## tetragonal Ir1 Pd1 Sc2 (space group P4/mmm)
DFT-r2SCAN results
optical absorption per unit volume of a small spherical particle in water between 400 and 700 nm: 24 μm²/μm³
optical absorption per unit volume of a small spherical particle in water between 700 and 1350 nm: 6.4 μm²/μm³

## cubic In1 Pd1 Ti1 Zn1 (space group F-43m)
DFT-r2SCAN results
interband ε2 at 3 eV: 23
interband ε2 at 5 eV: 11

## orthorhombic Pb1 S3 Ti1 (space group Pnma)
DFT-r2SCAN results
hull distance: 14 meV/atom
cohesive energy: 4.42 eV/atom
mass per unit volume: 5.28 g cm⁻³
E_form (SOC): -1.105 eV/atom
measured: Pb1 S3 Ti1 (tetragonal): density = 5.74 g/cm³ (calculated from X-ray cell)

## monoclinic Ca1 I4 Sn1 (space group C2/m)
r2SCAN+rVV10 results
bulk modulus: 14 GPa

## monoclinic Ba6 Cl3 S2 Sb1 (space group C2/m)
DFT-HSE06 results
computed bandgap energy: 0.00 eV

## monazite-type LaCrO4
r2SCAN+U results
main component Vzz of the EFG tensor at La: 11.6 ×10²¹ V/m²
La quadrupolar asymmetry parameter ηQ: 0.48
magnitude of CQ(La): 57.7 MHz
frequency of the uppermost La NQR line: 12.1 MHz
main component Vzz of the EFG tensor at Cr: -6.13 ×10²¹ V/m²
Cr quadrupolar asymmetry parameter ηQ: 0.77

## NaLi2CrCl6 (space group C2/c)
r2SCAN+U results
number of 3d electrons per chromium atom in filled states: 4.4
DOS-weighted average of E − E_VBM over occupied Cr 3d states: -2.13 eV
number of 3p electrons per chlorine atom in filled states: 5.6
DOS-weighted average of E − E_VBM over occupied Cl 3p states: -1.73 eV

## monoclinic Br2 Cs1 F1 Ge1 (space group Cm)
r2SCAN+rVV10 shifted to the HSE06 gap results
index of refraction at 589 nm for light polarized perpendicular to the ab-plane: 1.73
index of refraction along b at a wavelength of 589 nm: 2.38
refractive index along the a axis at 589 nm: 2.39